Computed values

Crystal, System, Method, Remark, Smallest-magnitude principal value of the ²⁹Si hyperfine tensor [MHz], Intermediate-magnitude principal value of the ²⁹Si hyperfine tensor [MHz], ²⁹Si principal hyperfine coupling constant of largest magnitude [MHz]
c-Si, "Sn–C defect pair (Sn_Si–C_i), charge -1, spin 1/2, about Cs symmetry, nucleus: Si with 1 C at 1.79 Å, 2 Si at 2.31 Å and 1 Sn at 2.62 Å, 2.67 Å from the atom with the most spin", DFT-HSE06, probably depends on the cell's size; the isotropic part lacks core polarization, -48.5, -49.5, -53.9